First-principles data

K₂Mn(SO₄)₂·2H₂O (space group P-1)
functional: r2SCAN+U
shear modulus: 16.9 GPa
Young's modulus: 43.9 GPa
Poisson ratio: 0.30
density: 2.66 g/cm³
hydrostatic bulk modulus: 35.2 GPa
universal anisotropy index: 1.1